According to HSE06, Al replacing Zr (AlZr) in ordered Hf0.5Zr0.5O2 (Pc, #7) (net spin 2 μB at charge +1 and 1 μB at charge 0) (remark: the same atoms are lower as another defect; the host also self-traps holes; such energies were too low in their lab check) has a vertical absorption energy for exciting a valence band electron to the defect at charge +1 of 1.85 eV.
At the HISS level, the vacancy–Ca complex (VGa–CaGa) in hexagonal GaN (net spin 1 μB at charge -1 and 2 μB at charge -2, in a metastable form at charge -2) (remark: one charge is never the lowest (negative U); the pair isn't bound at some charges; such values missed their lab check) shows a vertical optical transition energy for electron ionization at q = -2 of 1.59 eV and a vertical emission energy for radiative hole capture at charge state -2 of 2.47 eV.
At the DD-r2SCAN level, the F–Ca complex (F_{i}–Ca_{Hf}) in monoclinic HfO2 (net spin 0 μB at charge -1 and 1 μB at charge -2) (remark: the same atoms are lower as another defect; a lower electronic state was found; it has rearranged away from the named sites; one charge is never the lowest (negative U); such values missed their lab check) shows a vertical optical transition energy for electron ionization at q = -2 of 6.53 eV.
According to r²SCAN, the C interstitial (C_{i}) in diamond cubic Si (net spin 0 μB at charge 0 and 1 μB at charge -1) (remark: such energies were too low in their lab check) has a vertical optical transition energy for electron ionization at q = -1 of 0.21 eV, a vertical emission energy for radiative hole capture at charge state -1 of 0.56 eV and a vertical absorption energy for exciting a valence band electron to the defect at charge 0 of 0.76 eV.
According to r²SCAN, the vacancy–Ge complex (VC–GeSi) in 4H-SiC (on the hexagonal site of Si and the quasi-cubic site of C, net spin 1 μB at charge -1 and 0 μB at charge -2) (remark: such energies were too low in their lab check) has a vertical optical transition energy for electron ionization at q = -2 of 0.82 eV and a vertical emission energy for radiative hole capture at charge state -2 of 1.79 eV.
At the r²SCAN level, the vacancy–Cu complex (VZn–CuZn) in zincite (ZnO) (net spin 2 μB at charge -1 and 1 μB at charge -2, in a metastable form at charge -1) (remark: such energies were too low in their lab check) shows a vertical optical transition energy for electron ionization at q = -2 of 0.78 eV and a vertical emission energy for radiative hole capture at charge state -2 of 0.48 eV.
At the HSE06 level, Hf replacing Y (HfY) in cubic Y2O3 (on the Y site with 6 O neighbours at a mean 2.28 Å, net spin 0 μB at charge +1 and 1 μB at charge 0, in a metastable form at charge +1) (remark: such energies were too low in their lab check) shows a vertical optical transition energy for electron ionization at q = 0 of 1.82 eV.
At the r²SCAN level, a Se vacancy (VSe) in 2H-WSe2 (P63/mmc, #194) (net spin 0 μB at charge 0 and 1 μB at charge -1) (remark: such energies were too low in their lab check) shows a vertical optical transition energy for electron ionization at q = -1 of 0.22 eV, a vertical emission energy for radiative hole capture at charge state -1 of 0.86 eV and a vertical absorption energy for exciting a valence band electron to the defect at charge 0 of 1.07 eV.
According to HISS, N replacing O (NO) in A-La2O3 (net spin 1 μB at charge +6 and 0 μB at charge +5, in a metastable form at charge +5) (remark: it has rearranged away from the named sites; one charge is never the lowest (negative U); an unsure charge correction; the host also self-traps holes; such values missed their lab check) has a vertical absorption energy for exciting a valence band electron to the defect at charge +6 of 2.76 eV.
According to HISS, Tc replacing Zr (TcZr) in m-ZrO2 (net spin 1 μB at charge -2 and 2 μB at charge -3) (remark: the spin is unsure; a lower electronic state was found; one charge is never the lowest (negative U); such values missed their lab check) has a vertical optical transition energy for electron ionization at q = -3 of 2.27 eV.
At the HSE06 level, Na on Ga's site in β-Ga2O3 (C2/m) (on the Ga site with 6 O neighbours at a mean 2.00 Å, net spin 2 μB at charge +2 and 1 μB at charge +1) (remark: the host also self-traps holes; such energies were too low in their lab check) shows a vertical absorption energy for exciting a valence band electron to the defect at charge +2 of 1.73 eV.
According to HISS, Pt replacing Ti (PtTi) in tetragonal SrTiO3 (net spin 0 μB at charge 0 and 1 μB at charge -1) (remark: depends on the cell's size; may include a distortion of the host itself; such values missed their lab check) has a vertical optical transition energy for electron ionization at q = -1 of 1.89 eV and a vertical emission energy for radiative hole capture at charge state -1 of 2.17 eV.